cubic HfMo$_{2}$ (Fd$\bar{3}$m, no. 227), +0.5% strain applied along the [110] axis; DFT-r2SCAN; density of states within about 0.2 eV of the Fermi energy: 0.489 states/eV per atom; strain energy E$_{s}$: 0.266 meV per atom; uniaxial stress (tension positive): 1.016 GPa
orthorhombic ZrNb$_{2}$N$_{3}$ (Immm, no. 71), +2.4% equibiaxial strain in (100); DFT-r2SCAN; density of states within about 0.2 eV of the Fermi energy: 0.375 states/eV per atom
rhombohedral Ag$_{2}$BiPO$_{6}$ (R3, no. 146), +2.4% strain applied along the [0001] axis; PW91 (remark: doubtful); density of states within about 0.2 eV of the Fermi energy: 0.145 states/eV per atom
SbTaS2Se2 (P-6m2), -1% uniaxial strain along [11-20]; PBE+D3(BJ); density of states within about 0.2 eV of the Fermi energy: 0.590 states/eV per atom; strain energy E$_{s}$: 0.863 meV per atom; uniaxial stress (tension positive): -1.243 GPa
L10 TiRh, -3% equibiaxial strain in (110); LDA+SOC; density of states within about 0.2 eV of the Fermi energy: 1.265 states/eV per atom; avg. Fermi velocity v$_{F}$: 3.498 10⁵ m/s
TiPtSe2Te2, sheet; DFT (LDA); density of states within about 0.2 eV of the Fermi energy: 0.303 states/eV per atom
rhombohedral Al$_{4}$WC$_{5}$ (R$\bar{3}$m, no. 166), in the unit cell of Zr$_{4}$WC$_{5}$; DFT-PBEsol; density of states within about 0.2 eV of the Fermi energy: 0.494 states/eV per atom
Ru2Si (P63/mmc); DFT (LDA); density of states within about 0.2 eV of the Fermi energy: 1.293 states/eV per atom
Fe2RhCo (Cmmm), +0.5% biaxial strain in the (100) plane; DFT-PBEsol; density of states within about 0.2 eV of the Fermi energy: 0.933 states/eV per atom; spin polarisation in the vicinity of the Fermi level: -61.98 %; largest on-site spin moment: 2.900 μB; strain energy E$_{s}$: 0.367 meV per atom; ⟨σ$_{∥}$⟩ (tension positive): 1.228 GPa
IrNi2Cu2 (I4/mmm); DFT-r2SCAN; density of states within about 0.2 eV of the Fermi energy: 1.170 states/eV per atom; spin polarisation in the vicinity of the Fermi level: -48.93 %; largest on-site spin moment: 0.644 μB
NiSi2 (Fm-3m), +2% biaxial strain in the (111) plane, other dimensions held; PW91; density of states within about 0.2 eV of the Fermi energy: 0.316 states/eV per atom; avg. Fermi velocity v$_{F}$: 6.892 10⁵ m/s
Bi2Te (P4/nmm); DFT (LDA); density of states within about 0.2 eV of the Fermi energy: 0.606 states/eV per atom
tetragonal Ga$_{4}$Sn$_{3}$Pb (I$\bar{4}$2m, no. 121); RPBE; density of states within about 0.2 eV of the Fermi energy: 0.548 states/eV per atom
monoclinic Ni$_{3}$Ag$_{3}$Sn$_{2}$ (Pm, no. 6); LAK; density of states within about 0.2 eV of the Fermi energy: 0.509 states/eV per atom
cubic Pb$_{3}$HgVP$_{4}$ (P$\bar{4}$3m, no. 215), 6 GPa; DFT-PBEsol (remark: doubtful); density of states within about 0.2 eV of the Fermi energy: 0.486 states/eV per atom
tetragonal IrPtSi$_{4}$ (P4/mmm, no. 123), under +3% shear between [100] and [001]; DFT-PBE; density of states within about 0.2 eV of the Fermi energy: 0.201 states/eV per atom; strain energy E$_{s}$: 2.285 meV per atom; shear component of the stress tensor: 1.612 GPa
BiSbSeTe2 (Imm2), +2.25% uniaxial strain along [100], other dimensions held; DFT-PBE; density of states within about 0.2 eV of the Fermi energy: 0.649 states/eV per atom; strain energy E$_{s}$: 2.639 meV per atom; uniaxial stress (tension positive): 1.280 GPa
hexagonal Zn$_{3}$B$_{2}$Ge$_{3}$C$_{2}$ (P$\bar{6}$m2, no. 187); DFT (LDA); density of states within about 0.2 eV of the Fermi energy: 0.208 states/eV per atom
ZnCNi3 (Pm-3m); DFT-PBE; density of states within about 0.2 eV of the Fermi energy: 0.826 states/eV per atom; arithmetic mean of the Voigt and Reuss shear moduli: 60.95 GPa; modulus of elasticity (Hill average): 166.2 GPa; elastic modulus C$_{11}$: 359.4 GPa; elastic modulus C$_{12}$: 125.1 GPa; elastic modulus C$_{44}$: 38.09 GPa
orthorhombic CoCuC$_{2}$ (Amm2, no. 38), 3 GPa; DFT-PBE (remark: doubtful: the run may have ended in a false, metastable or unconverged electronic or spin state); density of states within about 0.2 eV of the Fermi energy: 0.580 states/eV per atom; avg. Fermi velocity v$_{F}$: 2.892 10⁵ m/s
tetragonal HfTaPtZn (P4mm, no. 99); rSCAN; density of states within about 0.2 eV of the Fermi energy: 0.817 states/eV per atom; avg. Fermi velocity v$_{F}$: 4.088 10⁵ m/s
hexagonal VSeTe (P$\bar{6}$m2, no. 187), in the unit cell of MoSeTe; DFT-PBE; density of states within about 0.2 eV of the Fermi energy: 0.523 states/eV per atom; spin polarisation in the vicinity of the Fermi level: -28.62 %; largest on-site spin moment: 0.888 μB
rock-salt NbN; WC; density of states within about 0.2 eV of the Fermi energy: 0.476 states/eV per atom
hexagonal PtPb (P6$_{3}$/mmc, no. 194), +0.5% equibiaxial strain in (10$\bar{1}$0); DFT-PBEsol; density of states within about 0.2 eV of the Fermi energy: 0.489 states/eV per atom; avg. Fermi velocity v$_{F}$: 7.890 10⁵ m/s; strain energy E$_{s}$: 0.468 meV per atom; ⟨σ$_{∥}$⟩ (tension positive): 0.762 GPa
cubic Au$_{2}$Zn (Fd$\bar{3}$m, no. 227); WC; density of states within about 0.2 eV of the Fermi energy: 0.347 states/eV per atom
hexagonal Pd$_{2}$Si (P$\bar{6}$2m, no. 189); WC; density of states within about 0.2 eV of the Fermi energy: 0.202 states/eV per atom
B27 TiSi; DFT-PBE; density of states within about 0.2 eV of the Fermi energy: 0.315 states/eV per atom
tetragonal ordered CdS$_{0.5}$Se$_{0.5}$ (P4/mmm, no. 123); DFT (LDA); density of states within about 0.2 eV of the Fermi energy: 0.161 states/eV per atom; avg. Fermi velocity v$_{F}$: 3.656 10⁵ m/s
cubic LiPd$_{2}$Sn (Fm$\bar{3}$m, no. 225); DFT-r2SCAN; density of states within about 0.2 eV of the Fermi energy: 0.379 states/eV per atom; avg. Fermi velocity v$_{F}$: 9.161 10⁵ m/s; arithmetic mean of the Voigt and Reuss shear moduli: 25.82 GPa; modulus of elasticity (Hill average): 72.15 GPa; elastic modulus C$_{11}$: 125.5 GPa; elastic modulus C$_{12}$: 112.6 GPa
B2 TiAl; SCAN; density of states within about 0.2 eV of the Fermi energy: 0.946 states/eV per atom; avg. Fermi velocity v$_{F}$: 3.174 10⁵ m/s
tetragonal PtCu (P4mm, no. 99), -3% strain applied along the [100] axis; DFT-PBEsol; density of states within about 0.2 eV of the Fermi energy: 0.752 states/eV per atom
tetragonal TiCrC$_{2}$ (P4/mmm, no. 123); DFT-PBE (remark: doubtful); density of states within about 0.2 eV of the Fermi energy: 0.666 states/eV per atom; avg. Fermi velocity v$_{F}$: 3.444 10⁵ m/s